Computed values

| compound | space group | case | theory | remark | result |
|---|---|---|---|---|---|
| wurtzite zinc oxide | P6<sub>3</sub>mc, #186 | Li<sub>Zn</sub> defect, in the q = -1 charge state | r2SCAN | such values missed their lab check, which had only other elements | initial-state Zn 2p BE shift vs. the perfect crystal (avg. of 2 atoms, 3.1 Å from defect center) -0.51 eV; initial-state Zn 2p BE shift vs. the perfect crystal (avg. of 10 atoms, 3.2 Å from defect center) -0.49 eV |
| monoclinic IGZO (InGaZnO<sub>4</sub>) | P2/m, #10 | (H<sub>i</sub> + O<sub>i</sub>) complex, Ga/Zn order: rows, defect charge: +1, site: O, coordination: 1 × Ga at 1.94 Å, 3 × In at 2.21–2.23 Å | r2SCAN | such values missed their lab check, which had only other elements | initial-state Zn 2p core-level binding energy shift relative to the pristine crystal for an atom 4.1 Å from the defect center 0.65 eV |